Simulation summary

inward hopping of N atoms at the stepped (211) facet of Rh, the most weakly bound atom of an adsorbed layer of 9.9 N atoms/nm² (7 per cell), with the others left on the surface, from its most stable site on the surface to that up to 2.15 Å deep; RPBE on rescaled rev-vdW-DF2 geometries (remark: not checked against measurements; metastable, as a structure with two adatoms bonded lies lower; a whole plane shifted sideways, so it may depend on the slab's size); ZPE-uncorrected overall barrier: 0.85 eV
gas-phase dissociative ionization e⁻ + SbMe2(tBu) → SbMe2⁺ + tBu + 2 e⁻; r²SCAN-D4//ωB97X-D3(BJ) (remark: not checked against measurements); thermodynamic threshold energy at 0 K: 9.46 eV
zinc-blende GaP (F-43m), S on P's site next to interstitial H, charge 0, C3v symmetry, local vibrational mode: the highest of 3 found about its light atoms, mainly a stretch of Ga-H; RPBE at r²SCAN's lattice; harmonic mode frequency ω (64-site supercell, Brillouin zone sampled at one point): 1580 cm-1
cubic Y2O3 (Ia-3), Mn on Y's site, on the Y site with 6 O neighbours at a mean 2.28 Å, net spin 3 μB at charge +1 and 4 μB at charge 0; r2SCAN (remark: the host also self-traps holes; such barriers missed their lab check, and real ones can be far lower); Marcus barrier for valence-band hole capture by the 0 charge state: 0.02 eV
wurtzite AlN (P63mc), Y on Al's site next to Y on Al's site, charge -1, spin 1/2, about Cs symmetry, nucleus: Al with 4 N at 1.87 to 1.90 Å, 5.33 Å from the atom with the most spin; HSE06 (remark: the isotropic part lacks core polarization); aluminum-27 A-tensor principal value closest to zero: 29.1 MHz; ²⁷Al principal hyperfine constant A_ii (middle in magnitude): 29.2 MHz; aluminum-27 A-tensor principal value with the largest magnitude: 33.1 MHz
initially bare TiN(100), with N replaced by 2 O at 2.8 per nm², recoil ejection of TiO3 from the surface, kick along the outward normal to the group TiO3 as a whole with ligands that it shared with its neighbours, which has 3 Ti-N and 8 O-Ti bonds to the surface and whose Ti lies 1.64 Å below the highest atom, 0.71 nm² cell at 0 K, one trajectory after a recoil of 19.26 eV; r²SCAN molecular dynamics; maximum restoring force on TiO3: 8.24 eV/Å; TiO3 height relative to its initial position at maximum force: 1.19 Å; angle between the TiO3 velocity and the surface normal at the moment of escape: 0 °; in-plane centre-of-mass kinetic energy of the TiO3 group as it comes free: 0.00 eV; kinetic energy of the TiO3 group about its centre of mass as it comes free: 0.18 eV; slab kinetic energy at the moment of TiO3 escape: 2.34 eV
LaAlO3 (amorphous), reaction Al-O + CH3OH → Al-OCH3 + H-O of one molecule with one Al-O bond, at one 1.81 Å bond picked as typical, with the attacked Al bonded to 4 O, and the leaving O to 2 Al and 2 La at angles of 94°, 97° and 158° to the bond; PBE0-D3(BJ) on r²SCAN+rVV10 geometries (remark: a learned potential made the glass; the attacked bond doesn't fully break); calculated electronic gap of the cell at k = 0 in the transition state (TS): 6.03 eV; calculated cell bandgap at the Γ point after the reaction: 6.05 eV
4H-carborundum (P63mc, No. 186), B_C-Ge_Si, 4H polytype, charge +1, spin 1, on the hexagonal site of Si and the quasi-cubic site of C, about C1 symmetry, nucleus: Si with 3 C at 1.87 to 1.88 Å and 1 B at 2.00 Å, 2.0 Å from the atom with the most spin; r²SCAN on HSE06 geometries (remark: the ground state is unsure; the isotropic part lacks core polarization); isotropic HFCC of ²⁹Si: 1.26 MHz; silicon-29 dipolar hyperfine coupling constant (A∥ − A_iso)/2: -6.60 MHz
organosilicate glass (SiCOH) with CH3/Si = 1/3 (Si30C10O55H30 model), reaction Si-CH3 + H2S → Si-SH + CH4 of one molecule with one Si-CH3 bond, at the bond with the lowest transition state found; r²SCAN+rVV10 (remark: barely checked against measurements; the glass is a bond-switching model; probably about 0.2 eV too low, to judge by coupled cluster on molecules); E_act with respect to the molecule's most favorable state next to the bond: 2.42 eV
the gas-phase dissociative electron attachment e⁻ + TeH(NHtBu) → Te(NHtBu)⁻ + H; B2GP-PLYP-D3(BJ)//ωB97X-D3(BJ) (remark: not checked against measurements); thermodynamic threshold energy at 0 K: 0.92 eV
trisilicon tetranitride (Si3N4) (P63/m, No. 176), (11-21) slab, β-Si3N4-type structure, 13.8 Å slab, relaxed in the 1×1 cell, a corrugated cut whose sides interlock by 0.52 Å, with Si outermost on both sides, for the N atom 0.57 Å below the outermost atom; r2SCAN (remark: a lower structure may be missing; may depend on the slab's thickness); outward displacement from the ideal bulk position: -0.06 Å; magnitude of the lateral shift from the unrelaxed bulk position: 0.30 Å; net Bader charge: -2.26 e; minimum N-Si distance: 1.687 Å
unsupported 6-cation-layer ZrO2 (-111) slab cleaved from the monoclinic P21/c phase, with 2 H2O taken up on each face, doped with 2 La for Zr and 1 O vacancy per 44 Å² cell, dopants in the middle layers; LDA on r²SCAN+rVV10 geometries (remark: not checked against measurements; sensitive to the arrangement of H); absolute difference in vacuum-level step between the doped and undoped films: 0.29 eV
Si0.5Ge0.5(100)-2×1 with one H saturating the dangling bond of each dimer atom, etch step F2(g) → F (on the site's neighbour Si) + F (on the site's own Si), with the surface's Si-Si (the named bond) parted (the first reaction of F2 near the Si-Si back bond of (*GeH)(*Si)2SiH), near the site: one Si that starts bonded to Si at 2.35, Si at 2.36, Si at 2.40 and Ge at 2.41 Å, 1.22 nm² cell; r²SCAN+rVV10 (remark: not checked against measurements; one random arrangement of the alloy); reaction energy from separated reactants to product: -7.06 eV
Ir(cod)Cp adsorbed on Ir(111) precovered with 7.4 O per nm², 1.61 nm² cell, cod: 1,5-cyclooctadiene; rev-vdW-DF2 (remark: this method missed its lab check on clean surfaces); formation energy (against Ir(cod)Cp(g)): -1.50 eV; adsorption energy penalty vs. the clean surface (positive = weaker binding): -0.29 eV
corundum (aluminium oxide), Hf_Al-Mg_Al, charge 0, atom: Mg with 6 O at 1.90 to 2.14 Å, part of the defect; r²SCAN ΔSCF (remark: such values missed their lab check, which had only other elements; the frozen core may make Mg's shifts 10 to 20% too large); Mg 2p BE shift referenced to the magnesium-on-aluminum defect with charge -1: 0.57 eV; initial-state contribution to the Mg 2p core-level shift relative to substitutional Mg on the Al site in charge state -1: 0.61 eV; final-state contribution to the Mg 2p core-level shift relative to Mg on the Al site in charge state -1: -0.04 eV
beta-Ga2O3 (C2/m), Fe on Ga's site next to Zn on Ga's site, charge +2, spin 3, on the Ga site with 4 O at a mean 1.84 Å and the Ga site with 6 O at a mean 2.00 Å, about C1 symmetry, nucleus: Ga with 4 O at 1.82 to 1.87 Å, 6.59 Å from the atom with the most spin; HSE06 (remark: the ground state is unsure; the isotropic part lacks core polarization); A_iso(⁶⁹Ga): -10.9 MHz; b(⁶⁹Ga) (axial hf term, A∥ = a + 2b): 0.18 MHz
interstitial H near the SiO2 interfaces with the +c and −c polar faces of 4H-SiC (interface model 3), 3.1 Å into the amorphous SiO2 from interface 1, the Si face, (0001), of 4H-SiC against SiO2, bonded to 1 O at charge +1, bonded to 1 Si at charge -1; HSE06 (remark: one site in one model; its depth differs with its charge); integrated spin density in charge state +1: 0.00 Bohr magnetons; d_min of the H atom (bond to O, q = +1): 0.975 Å; atomic charge of H in the intrinsic atomic orbital basis, charge state +1: 0.43 e
amorphous InGaZnO_x (In/Ga/Zn molar ratio 1/4/1), Ga atom (bonded to 4 O; 3.33 Å from the defect) at interstitial H (charge -1; as a hydroxyl; nearest metals Ga at 2.4 Å, Ga at 2.5 Å, In at 2.5 Å, Ga at 3.3 Å and Ga at 3.5 Å); HSE06 on r²SCAN geometries (remark: such values missed their lab check; a learned potential made the glass; the structure isn't a minimum in HSE06; metals trap two of the electrons, and in HSE06 such forms are almost never as stable as charge +1; includes a lasting rearrangement of the glass); gallium-71 quadrupolar coupling C_Q: 19.8 MHz
formation of Co(CO)3* and NO* from Co(CO)3(NO)* on the Co/Si-terminated (100) facet of CoSi already carrying 13.7 Si adatoms per nm², 1.17 nm² cell; harmonic transition-state theory on r²SCAN+rVV10//rev-vdW-DF2 (remark: the same calculation in rev-vdW-DF2 missed its lab check on clean surfaces' barriers; an adsorbed state may be short-lived; the surface itself rearranges; the slab's lower magnetic state isn't used; may be too fast, as any rise to the separated fragments isn't counted); log10 k_fwd (s⁻¹) at 200 °C: 7.8; log10 k_fwd (s⁻¹) at 300 °C: 8.7; log10 k_fwd (s⁻¹) at 400 °C: 9.3
Au adatom on Ag(110); transition-state theory on r²SCAN+rVV10 (remark: this method missed its lab check on barriers); surface-diffusion hop rate per path, second-lowest-barrier direction, 25 °C: 1.5e-07 s⁻¹; surface-diffusion hop rate per path, second-lowest-barrier direction, 100 °C: 0.0010 s⁻¹; surface-diffusion hop rate per path, second-lowest-barrier direction, 250 °C: 25 s⁻¹; surface-diffusion hop rate per path, second-lowest-barrier direction, 400 °C: 6600 s⁻¹
amorphous Ga-Zn mixed oxide with a molar Ga-to-Zn ratio of 2:1, Ga atom (bonded to 4 O at 1.80 to 1.93 Å) (the lower in coupling of 2 such), defect-free, quenched sample 5; r2SCAN (remark: such values missed their lab check; a learned potential made the glass); gallium-71 quadrupolar coupling C_Q: -19.0 MHz; EFG asymmetry parameter η: 0.62
an O vacancy holding one H in amorphous Ga-Zn oxide (Ga:Zn = 5:1), mean over sites; DD-PBE0 + transition-state theory with r²SCAN prefactors (remark: a learned potential made the glass; not checked against measurements); log10 of the jump rate in Hz at 250 °C, lowest-barrier H hop between metal neighbours, charge state +1: -1.6
Nb adatom on W(100); PBEsol (remark: the same calculation in r2SCAN+rVV10 missed its lab check on metal adatoms); adsorption energy relative to the free atom (negative = bound): -8.105 eV
ruthenium metal (Ru) (P63/mmc, No. 194), ordered alloy with tantalum at a site fraction x = 1/16 on the ruthenium sublattice, neutral Ru15Ta cell of symmetry P-6m2, in tension along [0001], other stresses relaxed; PBEsol (remark: not checked against measurements; earlier instabilities weren't tested; the pure host has one before its peak); ideal strength in tension (first peak of the true stress vs. strain curve): 42.2 GPa; engineering tensile strain at peak stress: 11.2 %; change in ideal tensile strength relative to the pure host: -11.4 %
amorphous In-Ga-Zn oxide (In:Ga:Zn = 1:3:6), O atom (neighbours Ga at 1.96 Å (which has 4 O), Ga at 1.98 Å (4 O), Zn at 1.98 Å (4 O), Zn at 2.24 Å (4 O); 2.81 Å from the defect) at an O vacancy (charge +2; the missing O was bonded to 2 Ga and 2 Zn; nearest metals Zn at 2.1 Å, Ga at 2.5 Å, Zn at 2.5 Å, Ga at 3.3 Å and Ga at 3.3 Å); LAK ΔSCF on r²SCAN geometries (remark: not checked against measurements; a learned potential made the glass; includes a lasting rearrangement of the glass; without the cell's charged background, about 0.2 eV higher per unit of positive charge); ΔE_B(O 1s) with respect to the pristine-film O average: 0.83 eV
CrF3(01-12) (5-fold-coordinated site), reaction Cr(CH3)2* + F* + Al(CH3)3(g) → Cr(CH3)3* + AlF(CH3)2(g) at a top Cr atom (originally bonded to 5 F), 1.27 nm² cell; RPBE//r²SCAN+rVV10 (remark: not checked against measurements; a state may be metastable; includes a rearrangement of the surface; its electronic state is in doubt); reaction energy of the ligand uptake step: 0.80 eV
tetragonal strontium titanium oxide (I4/mcm, No. 140), Tc_Ti center, charge 0, spin 3/2, about C1 symmetry, nucleus: O with 1 Tc at 1.97 Å, 1 Ti at 1.99 Å and 3 Sr at 2.65 to 2.77 Å, 1.97 Å from the atom with the most spin; PBEsol on HSE06 geometries (remark: some of the distortion may be the host's own); a_iso(¹⁷O): 0.46 MHz; axial component of the ¹⁷O hyperfine tensor, (A∥ − A_iso)/2: 2.95 MHz; ¹⁷O quadrupolar coupling constant C_Q: -2.46 MHz; local spin population from Voronoi analysis: 0.125 electrons
tungsten monocarbide (WC) (P-6m2, No. 187), F_i center, most stable site, F next to 3 W and 6 C, F taken from F2 gas; PBEsol on rescaled r²SCAN geometries (remark: not checked against measurements); dissolution energy neglecting zero-point vibrations: 2.73 eV; energy of dissolution (r2SCAN ZPVE included): 2.82 eV
scandium trialuminide (Al3Sc) (Pm-3m, No. 221), unsupported 3.07-nm-thick nanosheet with (111) faces, made, 13 atomic layers, with 3.5 F atoms/nm² adsorbed in an ordered layer on the top face; r2SCAN (remark: not checked against measurements); E_ads per F atom (vs. ½ F2, negative = exothermic, ZPE excluded): -4.62 eV
Si(100)-(2×1), with one OH and one H on each dimer, and every OH on the same side of the row, O atom (in a molecule with no bond to the surface; bonded to C and Si; accepting 2 H bonds from O) of intact adsorbed SiMe3(OEt), coverage 0.85 per nm²; PBEsol ΔSCF on r²SCAN+rVV10 geometries (remark: its lab check passed, but had no case like this; the surface is metastable, as it has a lower form); O 1s BE (vs. E_vac of the adsorbate-free surface, one-point calibration to experiment): 537.57 eV
N-doped Pca2₁ HfO2 with N substituting on 3.12% of the anion sublattice and compensating O vacancies on 1.56% of O sites, (111) film at +2% biaxial strain, Hf32O61N2 cell, uniform polarization reversal with the polar and spacer layers swapping roles; LDA (remark: not checked against measurements); energy difference between the reversed and initial states at fixed dopant positions: 28.6 meV per formula unit; P_sp (half the switching charge along c): 49.1 μC/cm2
o-hafnium dioxide (Pca21, No. 29), N_O-N_O, charge +3, at a 3-fold site of O and a 4-fold site of O, C1 symmetry, local vibrational mode: the only one, mainly a stretch of N-N; PBEsol at r²SCAN's lattice (remark: its lab check passed, but had no case like this); ν_harm: 1874 cm-1